{"compound": "HfPd2Zn3", "space_group": "P4mm, no. 99", "method": "r2SCAN", "density of states at the Fermi level with spin-orbit coupling [per eV per atom]": 0.43}
{"compound": "BaCa2LaAu", "space_group": "P4/mmm, no. 123", "method": "r2SCAN", "density of states at the Fermi level with spin-orbit coupling [per eV per atom]": 1.07}